DFT results

substitutional Ti at the Co site of the coincident-site heterointerface between Si-terminated CoSi₂(111) and a two-layer graphene stack, substituting for Co 0.5 Å from the interface plane, one solute atom per 1.10 nm², matched at 3:7 surface cells, rotated by 10.9°, graphene strained by 0.1% and 0.1%; r²SCAN+rVV10 (remark: not checked against measurements; an idealized interface, with no sites tried inside the graphene; the boundary rebuilt around the solute; the solute relaxes over 1 Å off that site); segregation energy from its most stable form, off the lattice sites beside an empty Co site, in bulk CoSi2 (negative if bound) -1.27 eV